According to DFT (r2SCAN), HfPtGe (Pnma) has a net magnetic moment μ of 0.0 μB per atom. At the DFT (r2SCAN) level, the osmium boride Os2B3 (P63/mmc, #194) shows a crystal density of 14.35 g/cc, an atomization energy per atom of 7.24 eV atom⁻¹ and an electronic DOS g(EF) of 0.16 per eV per atom. Measurements on it find a density of 14.48 g/cm³ (hexagonal, theoretical density from lattice). At the r2SCAN level, GaP–InP alloy (45% InP) doped with Mg to 10^18.85 cm⁻³, grown at 1000 °C, anion share 0.5 and a hydrogen partial pressure of 10^−1 bar, with a post-growth anneal at 475 °C shows a log10 of the p-type carrier density in 1/cm³ of 18.85, a log10 of the compensating charge density in cm⁻³ of 14.61 and a dopant chemical potential relative to saturation of -0.246 eV. According to learned potential, on a structure that it relaxed and DFT didn't, the (001) surface of lithium iron phosphide LiFeP (P4/nmm, #129) has a MLIP adsorption energy E_ads of N at the MLIP-relaxed geometry of 0.84 eV. At the r2SCAN+rVV10 level, LiY2Ru (Fm-3m) shows a volumetric elastic modulus of 75 GPa, a G-modulus of 29 GPa and a Young modulus of 76 GPa. At the DFT (r2SCAN) level, the (110) surface of Y2RhPt (Fm-3m) shows a workfunction of 3.4 eV. According to DFT (r2SCAN), Zr2SiAs3 (Pmc21, #26) has a crystal density of 6.48 g/cc, an E_hull (compound itself excluded from the hull) of 19 meV/atom, an atomization energy per atom of 5.02 eV atom⁻¹ and an electronic DOS g(EF) of 0.20 per eV per atom. According to DFT (r2SCAN), the (102) surface of Mg-Pt compound Mg2Pt (Pnma, #62) has a surface energy per unit area of 1.1 J/m². According to HSE06+D3, the sodium palladium chloride Na2PdCl6 (R-3, #148) has a cell volume per atom of 22 Å³ per atom. According to DFT (PBE), Tl2NaO2F3 (Pmmn, #59) has a calculated energy band gap of 0.7 eV. At the r2SCAN level, beryllium-doped GaAs containing 20 mol% GaP, with a dopant concentration of 10^19.05 cm⁻³, grown at 1000 °C and anion share 0.53 shows a log10 of the p-type carrier density in 1/cm³ of 19.05, a log₁₀ of the solute saturation concentration in cm⁻³ of 21.05 and a dopant chemical potential relative to saturation of -0.922 eV. At the r2SCAN+rVV10 level, the (100) surface of potassium scandium arsenide K3ScAs2 (Ibam, #72) shows a VBM depth below vacuum of 2.1 eV. According to PBEsol, SiC: 4H-SiC with 1 B, 2 C and 1 N added, and 1 Si removed, in charge state +1, structure dee9c6 has a ΔE vs. initial structure of -0.12 eV. According to PBE0, wurtzite ZnO (P63mc) has a calculated energy band gap of 3.2 eV. Measurements on ZnO (P63mc) find a band gap of 3.4 eV (298 K). At the r2SCAN+rVV10 level, the (112) surface of SrAuIn (Pnma) shows a surface energy per unit area of 0.9 J/m². According to r2SCAN+rVV10, Ta3Mo2C4 (R-3m) has a cell volume per atom of 12 Å³ per atom.